Simulation summary

Within PET-OMAD-S+D3(BJ) (machine-learned potential), NbSeSBr2 (Cm) is found to have a polycrystalline shear modulus in the Voigt-Reuss-Hill approximation of 21.77 GPa, a Young's modulus (Voigt–Reuss–Hill average) of 54.04 GPa, an ω_max(Γ) of the simulation cell of 467.5 cm^-1, an enthalpy of mixing ΔH_mix from the C2/m end members NbSe2Br2 and NbS2Br2 of 4.727 meV/atom and a Poisson's ratio from the Hill-averaged bulk and shear moduli of 0.241.